{"compound": "antifluorite K₂PtBr₆ (111)", "system": "17.3 Å slab", "method": "LDA", "surface energy σ [J/m²]": 0.12}
{"compound": "Ni₂Al₅", "space_group": "#12", "system": "neutral aluminum vacancy (next to 8 Al and 5 Ni), supercell of 28 atoms, under nickel-rich conditions", "method": "TPSS", "remark": "doubtful: it includes the strain energy of another functional's geometry", "E_form [eV]": 0.57}
{"compound": "Ni₃Sn", "space_group": "#194", "method": "RPBE", "remark": "doubtful: it includes the strain energy of another functional's geometry", "heat of formation [eV/atom]": -0.13, "observed": "formation enthalpy -93.8 kJ/mol (LT, 298 K)"}
{"compound": "NbWS4", "space_group": "P-6m2", "system": "Cl substituting for S (next to 3 W), 1 in 16", "method": "PBE+D3(BJ)", "D(E) averaged from about 0.4 eV below to about 0.4 eV above E_F [states/eV per atom]": 0.379}
{"compound": "Li3Pb", "space_group": "Fm-3m", "method": "r²SCAN", "D(E) averaged from about 0.4 eV below to about 0.4 eV above E_F [states/eV per atom]": 0.319}
{"compound": "TaWS₂Se₂", "space_group": "#156", "system": "arsenic atom occupying a selenium lattice site (next to 3 Ta), x_As = 12.5%", "method": "rev-vdW-DF2", "D(E) averaged from about 0.4 eV below to about 0.4 eV above E_F [states/eV per atom]": 0.388}
{"compound": "m-GaTe", "system": "2D slab, 1 monolayer", "method": "PBE+D3(BJ)", "VBM depth below vacuum [eV]": 4.93, "observed": "GaTe (C2/m): ionisation energy 4.95 eV"}
{"compound": "TiTaC2", "space_group": "R-3m", "system": "P substituting for C, 1 in 14", "method": "vdW-DF-C09", "remark": "doubtful: it includes the strain energy of another functional's geometry", "substitution energy [eV]": 1.62}
{"compound": "KMo3S3", "space_group": "P63/m", "system": "(0001) surface, 8.8 Å film", "method": "LDA", "VBM depth below vacuum [eV]": 4.67}
{"compound": "WMo2", "space_group": "I4/mmm", "system": "(001) surface, 18.8 Å film", "method": "PBE", "work function [eV]": 3.81}
{"compound": "Al₂InGaTe₃Se", "space_group": "#71", "method": "PET-OMat-S (machine-learned potential)", "volume [A^3/atom]": 25.8}
{"compound": "TaSi₂C₃", "space_group": "#156", "system": "neutral tantalum vacancy (site 1 of 2), supercell size: 48 atoms", "method": "WC", "D(E) averaged from about 0.4 eV below to about 0.4 eV above E_F [states/eV per atom]": 0.174}
{"compound": "LiBiO₃ (112̄0)", "space_group": "#167", "system": "10.9 Å slab", "method": "HSE06@PBE", "theoretical minimum direct band gap [eV]": 1.075, "observed": "bulk LiBiO3 (Pccn): optical gap 1.8 eV (diffuse reflectance)"}
{"compound": "Bi₂Sb₂STe₅", "space_group": "#2", "method": "PBE+D3(BJ)", "theoretical electronic gap between occupied and empty levels [eV]": 0.054}
{"compound": "Sr₃Hg₂ (100)", "space_group": "#127", "system": "13.7 Å slab", "method": "PBE", "surface energy σ [J/m²]": 0.48}
{"compound": "Sr₄Sn₂BiSbP₄", "space_group": "#107", "method": "PBE+D3(BJ)", "D(E) averaged from about 0.4 eV below to about 0.4 eV above E_F [states/eV per atom]": 0.259, "mixing enthalpy with respect to P4mm Sr₂SnBiP₂ and P4mm Sr₂SnSbP₂ [meV per atom]": 0.439}